Computed values

Task: estimate the GFN1-xTB (tight binding) result for ordered W0.5Mo0.5Se2 (space group Pmmn) (+1% uniaxial strain parallel to [010]) (remark: without LO-TO splitting).
Answer: highest zone-center phonon frequency 305 cm-1